Computed values

crystal	space group	functional	D(E) averaged from about 0.4 eV below to about 0.4 eV above EF [states/eV per atom]	Voigt–Reuss–Hill shear modulus [GPa]	aggregate Young's modulus Y (VRH) [GPa]	largest normal-mode wavenumber at the simulation cell's Brillouin-zone center [cm⁻¹]	VRH Poisson's ratio	longitudinal sound velocity vl (polycrystalline) [km/s]
B1 C3 Nb3 Ta1	Cm, no. 8	PBEsol	0.352	149.3	383.3	649.0	0.283	7.120